Calculated properties

Compound  Space group  System  Theory  Remark  Result
Ca2Ir3Si (calcium iridium silicide)  R-3m, no. 166  neutral Ca vacancy (V_Ca), 24-atom cell, chemical potentials of the pure elements  r2SCAN  -  formation energy E_f 3.05 eV
GeSi7  P-4m2  neutral Ge-on-Si antisite (site 1 of 4), 64-atom cell, Ge-rich  HSE06  doubtful: it includes the strain energy of another functional's geometry  formation energy E_f 0.04 eV
CaMgLa2 intermetallic  P4/mmm, no. 123  (110) slab, 14.1 Å thick film  r2SCAN  -  nearest-neighbor distance averaged over all atoms 3.413 Å; separation of the film's two opposite outermost atomic planes 11.72 Å; minimum nearest-neighbour distance 3.086 Å
Ru8PbB9 (ruthenium lead boride)  R3m, no. 160  near configuration  MACE-MPA-0 (machine-learned potential)  doubtful: the cell, or its vacuum, may be too small for this result  binding energy E_b of the defect pair (negative for attraction) -2.595 eV
SrPtZn intermetallic  P-6m2, no. 187  Hg replacing Zn (Hg_Zn), site fraction 1/8  HSE06  -  substitution energy E_sub 0.26 eV
Y8Ge5Te  I-4, no. 82  neutral Y-on-Ge antisite defect (Y_Ge) (site 1 of 2), supercell of 28 atoms  rev-vdW-DF2  -  near-Fermi-level density of states (DOS, window half-width ≈ 0.4 eV) 0.804 states/eV per atom
Ag4SiO4(001)  P42/n, no. 86  9.3 Å thick film  vdW-DF3-opt2  -  conduction band minimum below the vacuum level 5.96 eV
PdTl2F5 (palladium thallium fluoride)  P4/mmm, no. 123  neutral native Pd interstitial (Pd_i), supercell of 32 atoms  r2SCAN  -  near-Fermi-level density of states (DOS, window half-width ≈ 0.4 eV) 0.204 states/eV per atom
W2NbS5Te  -  neutral W vacancy (V_W) (next to 4 S and 2 Te) in a sheet, supercell of 27 atoms  PBEsol  doubtful  electron work function 5.12 eV
Ti2TaAg3Al6 intermetallic  I4mm, no. 107  -  HISS  -  near-Fermi-level density of states (DOS, window half-width ≈ 0.4 eV) 0.392 states/eV per atom
La2SbTe3(100)  P4/nmm, no. 129  11.1 Å thick film  r2SCAN  -  γ_surf 0.75 J m-2
AlNiCoZrLu  Pmm2, no. 25  -  r2SCAN  -  D_calc 8.209 g/cm³; nearest-neighbor distance averaged over all atoms 2.534 Å; lattice parameter a 4.088 Å; lattice constant b 5.250 Å; lattice constant c 7.743 Å; Lu–neighbour distance averaged over the 15 closest atoms 3.056 Å
CuZnAs  P63mc  (11-20) surface, 6.2 Å film  PBEsol  -  γ_surf 0.67 J m-2
Al8P7As  Amm2  neutral Al vacancy (site 5 of 6), 32-atom cell, from the pure elements  r2SCAN  doubtful: the cell, or its vacuum, may be too small for this result  formation energy E_f 4.67 eV
orthorhombic-I HfO2(010)  Pbca, no. 61  10.0 Å thick film  N12  -  E_vac − E_VBM 7.03 eV
MoReS4 (molybdenum rhenium sulfide)  C2/m, no. 12  two-dimensional structure, 1 ML  LDA  -  near-Fermi-level density of states (DOS, window half-width ≈ 0.2 eV) 0.359 states/eV per atom
Ag2CuVTe4 (silver copper vanadium telluride)  P-42m, no. 111  Cd replacing Cu (Cd_Cu), site fraction 1/4  PBEsol+DMFT  -  largest screened d-shell local moment in the paramagnetic phase 0.906 Bohr magnetons; largest instantaneous d-shell magnetic moment 2.033 Bohr magnetons
Ta4Se7S  Cm  -  r²SCAN+D3(BJ)  -  near-Fermi-level density of states (DOS, window half-width ≈ 0.4 eV) 0.490 states/eV per atom
Mg6Rh2Pd intermetallic  P-3m1, no. 164  Sn replacing Mg (Sn_Mg) (next to 3 Mg, 1 Pd and 3 Rh), site fraction 1/24  PBEsol  -  near-Fermi-level density of states (DOS, window half-width ≈ 0.4 eV) 0.358 states/eV per atom
HgTlCl  -  (100) film, about 9 Å thick (on the ordered crystal's own axes), with I for the outermost Cl  HISS  -  calculated bandgap energy 1.30 eV
Nb4Sn3  I4/mmm  neutral Sn vacancy (14-fold site), 35-atom cell  HSE06  -  near-Fermi-level density of states (DOS, window half-width ≈ 0.4 eV) 0.495 states/eV per atom
YZrAs (yttrium zirconium arsenide)  -  film, in (100) orientation,, thickness t ≈ 8 Å (ordered-cell indices)  PBEsol  -  near-Fermi-level density of states (DOS, window half-width ≈ 0.2 eV) 1.213 states/eV per atom
Mg2SiO4  P-3m1  Bi substituting for Si, 1 in 6  optB86b-vdW  doubtful: it includes the strain energy of another functional's geometry  substitution energy E_sub 7.57 eV
Y2Ni4CuAs3 (yttrium nickel copper arsenide)  P-4m2, no. 115  neutral Ni vacancy (V_Ni) (site 2 of 3), supercell of 30 atoms  r2SCAN  -  near-Fermi-level density of states (DOS, window half-width ≈ 0.4 eV) 0.515 states/eV per atom